Simulation summary

With optPBE-vdW, we obtain for the (010) surface of GeSi3C3Sn [Amm2] (17.2 Å film) (remark: doubtful) an electronic density of states near the Fermi level (within about 0.2 eV) of 0.221 states/eV per atom.

Calculations on a film, in (101) orientation, of Sr6Sb3O2 (approximately 15 Å thick, indexed in the ordered unit cell, with N on the outermost O sites) with r²SCAN yield an electronic density of states near the Fermi level (within about 0.2 eV) of 0.792 states/eV per atom.

Calculations on a film, in (001) orientation, of NbRh (thickness ~11 Å, Ta replacing the outermost Nb atoms) with r²SCAN yield an electronic density of states near the Fermi level (within about 0.2 eV) of 0.642 states/eV per atom.

Calculations on the (100) face of BaAu2GaAl [P4/nmm] (9.2 Å slab) with r²SCAN+SOC yield an electronic density of states near the Fermi level (within about 0.2 eV) of 0.632 states/eV per atom.

With HSE, we obtain for the (111) face of Co6BSn2 [Fm-3m] (8.6 Å slab) (remark: doubtful) an electronic density of states near the Fermi level (within about 0.2 eV) of 0.195 states/eV per atom and a spin polarization near E_F of -14.99 %.

Calculations on the (110) face of NbO-type tungsten mononitride (12.5 Å slab) with rMS-RPBEl yield an electronic density of states near the Fermi level (within about 0.2 eV) of 0.436 states/eV per atom.

With GGA-PBEsol, we obtain for the (10-10) face of La2Ir [P-3m1] (3.6 Å slab) an electronic density of states near the Fermi level (within about 0.2 eV) of 1.783 states/eV per atom.

With r²SCAN+SOC, we obtain for the (10-10) surface of SrMgAu2Ga2 [P-3m1] (3.9 Å film) (remark: doubtful) an electronic density of states near the Fermi level (within about 0.2 eV) of 0.505 states/eV per atom.

With r²SCAN, we obtain for MnFeNiGa [F-43m] an electronic density of states near the Fermi level (within about 0.2 eV) of 0.533 states/eV per atom, a mean Fermi velocity ⟨v_F⟩ of 2.071 10⁵ m/s, a spin polarization near E_F of 69.38 % and a maximum spin magnetic moment on a single atom of 3.123 μB.

With HISS+SOC, we obtain for tungsten diboride (WB2) [R-3m] an electronic density of states near the Fermi level (within about 0.2 eV) of 0.066 states/eV per atom.

With r²SCAN+SOC, we obtain for Ba3Mg2Zn [P4/mmm] an electronic density of states near the Fermi level (within about 0.2 eV) of 0.826 states/eV per atom.

Calculations on the (110) face of HgTl [Pm-3m] (13.3 Å slab) with SG4 yield an electronic density of states near the Fermi level (within about 0.2 eV) of 0.432 states/eV per atom.

Calculations on a film, in (100) orientation, of ZrNb2C2 (approximately 10 Å thick, indexed in the ordered unit cell, with Ge on the outermost C sites) with HSE yield an electronic density of states near the Fermi level (within about 0.2 eV) of 0.339 states/eV per atom.

With r²SCAN, we obtain for the (10-10) face of WPt3 [P63/mmc] (9.5 Å slab) an electronic density of states near the Fermi level (within about 0.2 eV) of 0.655 states/eV per atom.

With GGA-PBEsol, we obtain for the (110) face of La5InSe4 [I4/m] (13.7 Å slab) an electronic density of states near the Fermi level (within about 0.2 eV) of 0.483 states/eV per atom.

With SOGGA, we obtain for the (11-20) face of Y2AuCuSi2 [P-6m2] (8.3 Å slab) (remark: doubtful) an electronic density of states near the Fermi level (within about 0.2 eV) of 0.366 states/eV per atom.

Calculations on the (010) face of Sc6Zn5Sn [Cmmm] (21.3 Å slab) with mBEEF yield an electronic density of states near the Fermi level (within about 0.2 eV) of 0.924 states/eV per atom.

With WC, we obtain for HfPd2Ag [P4/mmm] an electronic density of states near the Fermi level (within about 0.2 eV) of 0.322 states/eV per atom and a mean Fermi velocity ⟨v_F⟩ of 6.601 10⁵ m/s.

Calculations on the (110) face of Ta3NbC [C2/m] (6.3 Å slab) with r²SCAN+SOC yield an electronic density of states near the Fermi level (within about 0.2 eV) of 0.794 states/eV per atom.

With r²SCAN, we obtain for the (010) face of PtCu2Al [C2/m] (5.5 Å slab) an electronic density of states near the Fermi level (within about 0.2 eV) of 0.442 states/eV per atom.

Calculations on the (001) face of Ti2ZnN [Cmcm] (4.1 Å slab) with r²SCAN yield an electronic density of states near the Fermi level (within about 0.2 eV) of 0.682 states/eV per atom.

Calculations on a 2D form of HfSeTe [P-3m1] (5-layer slab) with rev-vdW-DF2 yield an electronic density of states near the Fermi level (within about 0.2 eV) of 0.218 states/eV per atom.

Calculations on the (11-20) face of Ti4C2GeSn [P-6m2] (7.8 Å slab) with r²SCAN yield an electronic density of states near the Fermi level (within about 0.2 eV) of 0.502 states/eV per atom.

Calculations on the (10-10) face of MgLaPd2Ge2 [P-3m1] (15.0 Å slab) with GGA-PBEsol yield an electronic density of states near the Fermi level (within about 0.2 eV) of 0.583 states/eV per atom.

Calculations on the (001) surface of LaFeSi2 [Cmcm] (4.0 Å film) with GGA-PBEsol yield an electronic density of states near the Fermi level (within about 0.2 eV) of 0.799 states/eV per atom, a spin polarization near E_F of -7.28 % and a maximum spin magnetic moment on a single atom of 1.612 μB.

Calculations on the (010) surface of SrPdNiGa5 [Imm2] (10.7 Å film) with r²SCAN yield an electronic density of states near the Fermi level (within about 0.2 eV) of 0.463 states/eV per atom.

Calculations on La3Al2Sn2 [Immm] with WC yield an electronic density of states near the Fermi level (within about 0.2 eV) of 0.933 states/eV per atom.

With DFT-LDA, we obtain for a film, in (001) orientation, of La3RhSe2 (approximately 9 Å thick, indexed in the ordered unit cell, with Te on the outermost Se sites) an electronic density of states near the Fermi level (within about 0.2 eV) of 0.959 states/eV per atom.

With HSE, we obtain for the (110) face of Fr2NbBr6 [Fm-3m] (11.4 Å slab) an electronic density of states near the Fermi level (within about 0.2 eV) of 0.590 states/eV per atom.

Calculations on the (001) face of NbVB [I4/mmm] (6.5 Å slab) with WC yield an electronic density of states near the Fermi level (within about 0.2 eV) of 0.715 states/eV per atom.

With HSE, we obtain for the (110) surface of Cr3Si4 [I4/mmm] (8.5 Å film) an electronic density of states near the Fermi level (within about 0.2 eV) of 0.244 states/eV per atom.

With GGA-PBEsol, we obtain for the (110) face of TaV4Mo5 [P4/mmm] (8.7 Å slab) (remark: doubtful) an electronic density of states near the Fermi level (within about 0.2 eV) of 0.871 states/eV per atom.